According to hybrid DFT (HSE06), In6AlAs6P (R3m) (-3% biaxial strain parallel to (0001)) has a cell parameter a of 4.122 Å, a unit-cell edge length c of 74.15 Å, a mass per unit volume of 5.462 g/cm³, an average nearest-neighbor distance of 2.538 Å, a distance from arsenic to the closest atom in its first coordination shell of 2.499 Å and a maximum distance from As to its first-shell neighbors of 2.639 Å. According to DFT (r2SCAN), C40 VSi2 (P6222) (+1% uniaxial strain along [0001]) has a cell parameter a of 4.527 Å, a unit-cell edge length c of 6.385 Å, a mass per unit volume of 4.709 g/cm³, an average nearest-neighbor distance of 2.489 Å, a distance from vanadium to the closest atom in its first coordination shell of 2.506 Å and a maximum distance from V to its first-shell neighbors of 2.645 Å. In the lab, unstrained VSi2 (C40, P6222) shows a density of 4.62 g/cm³. In the lab, unstrained VSi2 (hexagonal, CrSi2 type, P6222) shows a = 4.562, c = 6.359 Å.